Computed values

Compound & Symmetry & System & Functional & Remark & Electron effective mass [electron masses] \\
\hline
ordered W0.2Mo0.8S2 & Cm & two-dimensional (2D) nanosheet, 2 layers & r2SCAN & - & 0.42 \\
GeP & P-3m1 & two-dimensional (2D) nanosheet, 2 layers & rev-vdW-DF2 & - & 0.34 \\
GaSF & Pnnm & two-dimensional (2D) nanosheet, 4 layers & r2SCAN+D3(BJ) & - & 0.32 \\
ordered Sn0.5Ge0.5Se & P21/c & two-dimensional (2D) nanosheet, 2 layers & LDA & - & 0.25 \\
CdZn5Mg3Se9 & P31m & - & r2SCAN & - & 0.14 \\
PtHf2S3Se3 & Cm & - & r2SCAN+rVV10 & doubtful & 0.98 \\
ordered ReS1.5Se0.5 & P-1 & - & TASK & - & 0.59 \\
BiCaSbO6 & P312 & - & mTASK & - & 0.63 \\
Be2SnSiSb2As2 & P1 & - & r2SCAN & - & 0.28 \\
RbKBi2O4 & C2 & - & LDA & - & 0.91 \\
CuS2C2O6F6 & P-1 & two-dimensional (2D) nanosheet, 2 layers & HISS & doubtful & 5.94 \\
Pb4Cd3TeS2Se4 & Cm & - & PBEsol & - & 0.41 \\
Sc6InGaN8 & C2 & - & PBEsol & - & 0.43 \\
NbSe2Cl2 & P-1 & sheet, 1 layer & HSE06+D3 & - & 1.32 \\
ordered Cd0.2Mg0.6Zn0.2O & P1 & - & PBEsol & - & 0.27 \\
ordered MgS0.2Te0.6Se0.2 & Cm & - & TASK & - & 0.46 \\
Sr4Pb4S4Te3Se & R3m & - & PBEsol & - & 0.21 \\
BeZnHg3Te5 & P1 & - & r2SCAN & - & 0.06 \\
Ag2CaGeS4 & I222 & - & HSE06 & - & 0.26 \\
LaCaAsSe & R3m & - & r2SCAN+SOC & - & 0.36 \\
ordered Cs0.5K0.5CdSb & P-3m1 & - & HISS & - & 0.07 \\
AgCuMgI4 & I-4 & - & OFR2 & - & 0.25 \\
NiRb2H4 & I4/mmm & - & sX-LDA & - & 0.71 \\
Y2TaNbO8 & C2 & - & optB88-vdW & - & 3.07 \\
LuS2 & C2/m & - & r2SCAN+D4 & - & 0.39 \\
GaIn2Al3Se6 & Cm & - & rev-vdW-DF2 & doubtful & 0.14 \\
ordered RbLiZn0.5Cd0.5Se2 & C222 & - & SCAN+rVV10 & - & 0.21 \\
ordered MoSSe0.5Te0.5 & Pm & - & HSE06+D3(BJ) & - & 0.63 \\
In6AlGaPtO8 & F-43m & - & r2SCAN & - & 0.16 \\
Ti4FeRu3Al8 & P-43m & - & PBEsol & doubtful & 2.87 \\
Mg5Se3STe & Cm & - & PBEsol & doubtful & 0.28 \\
ordered RbMg0.5Zn0.5AuTe2 & C222 & - & r2SCAN & - & 0.27 \\